LiLuMnO3 (Cmcm) by r2SCAN+U -> m*_DOS (electrons) 0.50 mₑ, CB effective density of states at 300 K 8.9e+18 cm^-3, splitting between the lowest CB and the next like-spin CB 1.27 eV, hole effective mass 9.5 mₑ, hole DOS effective mass 14 mₑ, Nv at 300 K 1.3e+21 cm^-3
Bi4 K1 S6 (Cmcm) by r2SCAN+rVV10 -> bismuth 6s density of states at the Fermi energy per eV per bismuth atom 0.006, bismuth 6p density of states at the Fermi energy per eV per bismuth atom 0.30, sulfur 3p density of states at the Fermi energy per eV per sulfur atom 0.054
ZrCrNi4 (F-43m) by r2SCAN -> shear modulus 92.7 GPa, Young's modulus 238 GPa, Poisson's ratio σ 0.28, density 8.15 g cm⁻³, incompressibility K 181 GPa, AU 0.07
C₈H₁₂Cu₂O₈P₂ (P2₁/c) by r2SCAN+rVV10 -> mean atoms-in-molecules (AIM) charge on Cu 1.27 e, mean atoms-in-molecules (AIM) charge on H 0.26 e, mean atoms-in-molecules (AIM) charge on C -0.20 e, mean atoms-in-molecules (AIM) charge on P 3.64 e, mean atoms-in-molecules (AIM) charge on O -1.42 e